Q: What does r2SCAN give for scheelite-type CaMoO4 (+1% biaxial strain in the (001) plane)?
A: The strain energy per atom is 1.388 meV atom⁻¹ and the mean in-plane normal stress in the tension-positive convention is 1.671 GPa.

Q: What does r2SCAN give for Rb2BiSbO4 [C2] (+3% uniaxial strain along [100], other dimensions held)?
A: The strain energy per atom is 2.782 meV atom⁻¹ and the uniaxial stress σ (positive in tension) is 1.359 GPa.

Task: estimate the r2SCAN result for SiC [C2/m] (-3.6% uniaxial strain along [100], other dimensions held).
Answer: strain energy per atom 20.51 meV atom⁻¹ and uniaxial stress σ (positive in tension) -17.23 GPa

Q: What does PBEsol give for BeNaAgSiSe4 [I-4] (-0.8% uniaxial strain along [110])?
A: The strain energy per atom is 0.108 meV atom⁻¹ and the uniaxial stress σ (positive in tension) is -0.195 GPa.

Q: What does LDA give for alpha-HgS (+1.6% biaxial strain in the (11-20) plane)?
A: The strain energy per atom is 2.306 meV atom⁻¹ and the mean in-plane normal stress in the tension-positive convention is 1.014 GPa.

Task: estimate the r2SCAN result for InAl2NAs2 [P3m1] (-3% biaxial strain in the (0001) plane).
Answer: strain energy per atom 22.66 meV atom⁻¹ and mean in-plane normal stress in the tension-positive convention -6.212 GPa

Task: estimate the PBEsol result for Na2CdSTe [P3m1] (+2.25% shear strain between [1-100] and [0001]).
Answer: strain energy per atom 0.591 meV atom⁻¹ and stress in shear 0.329 GPa

Q: What does r2SCAN give for cubic perovskite CsHgF3 (-3.6% biaxial strain in the (111) plane)?
A: The strain energy per atom is 11.13 meV atom⁻¹ and the mean in-plane normal stress in the tension-positive convention is -2.386 GPa.

Q: What does PBEsol give for AlScN2 [C2/m] (-3% biaxial strain in the (100) plane)?
A: The strain energy per atom is 32.33 meV atom⁻¹ and the mean in-plane normal stress in the tension-positive convention is -18.47 GPa.

Task: estimate the PBEsol result for orthorhombic InVO4 (-0.75% biaxial strain in the (100) plane).
Answer: strain energy per atom 0.533 meV atom⁻¹ and mean in-plane normal stress in the tension-positive convention -0.842 GPa

Task: estimate the PBEsol result for Na3Ag2AuF6 [C2/m] (+1.6% biaxial strain in the (001) plane).
Answer: strain energy per atom 1.082 meV atom⁻¹ and mean in-plane normal stress in the tension-positive convention 0.702 GPa

Task: estimate the PET-OMAD-S (machine-learned potential) result for Ba2IrCu [R3m] (+1.5% biaxial strain in the (0001) plane).
Answer: strain energy per atom 4.064 meV atom⁻¹ and mean in-plane normal stress in the tension-positive convention 1.219 GPa

Task: estimate the r2SCAN result for InGa3P2As2 [R3m] (+1.12% shear strain between [0001] and [1-100]).
Answer: strain energy per atom 0.353 meV atom⁻¹ and stress in shear 0.443 GPa

Q: What does r2SCAN give for CsRbTe [P4/nmm] (+3% biaxial strain in the (001) plane, other dimensions held)?
A: The strain energy per atom is 7.845 meV atom⁻¹ and the mean in-plane normal stress in the tension-positive convention is 0.706 GPa.

Q: What does r2SCAN give for α-B (-0.75% uniaxial strain along [11-20])?
A: The strain energy per atom is 0.596 meV atom⁻¹ and the uniaxial stress σ (positive in tension) is -3.378 GPa.

Q: What does PBEsol give for Tl3TeBr [C2/m] (+3% biaxial strain in the (100) plane, other dimensions held)?
A: The strain energy per atom is 8.233 meV atom⁻¹ and the mean in-plane normal stress in the tension-positive convention is 1.163 GPa.